{"compound": "single Al atom on freestanding graphene with a double vacancy", "system": "where it lands", "method": "r²SCAN+rVV10", "remark": "the spin state depends on the k-mesh", "Hirshfeld spin moment of Al [μ_B]": 0.00, "net spin magnetization [μ_B]": 0}
{"compound": "one Al atom on free-standing monolayer 1H-MoS2 with O substituting both S atoms of one column", "system": "where it lands", "method": "r²SCAN+rVV10", "remark": "the spin state depends on the k-mesh", "Hirshfeld spin moment of Al [μ_B]": 0.00, "net spin magnetization [μ_B]": 1}